Simulation summary

[HSE06] Sn3PtS7Se (Cm): theoretical max. energy gap near EF = 1.703 eV, theoretical gap between the highest occupied and lowest unoccupied levels = 1.703 eV
[GW (G₀W₀@r2SCAN)] BeCu2SnTe4 (I-4): theoretical max. energy gap near EF = 0.457 eV, theoretical gap between the highest occupied and lowest unoccupied levels = 0.457 eV